Computed values

Ni3Ge (Pm-3m, no. 221), constrained to the Ni3Sn lattice | r²SCAN (remark: doubtful: the average over energy may be far from the value at the Fermi level itself, and can even change the other way) | density of states within about 0.2 eV of the Fermi level: 0.621 states/eV per atom
perovskite Ti3AlC | r²SCAN | density of states within about 0.2 eV of the Fermi level: 0.560 states/eV per atom | Drude plasma energy (mean over directions): 3.155 eV | resistivity times mean free path, ρλ (mean over directions): 16.32 10⁻¹⁶ Ω m²
perovskite MgCNi3, (001)-plane biaxial strain: -1.2% | PW91 | density of states within about 0.2 eV of the Fermi level: 0.866 states/eV per atom | energy relative to the unstrained cell: 3.637 meV/atom | mean in-plane stress, positive in tension: -4.408 GPa
NbWSi4 (P4/mmm, no. 123), constrained to the VWSi4 lattice | PBE | density of states within about 0.2 eV of the Fermi level: 0.225 states/eV per atom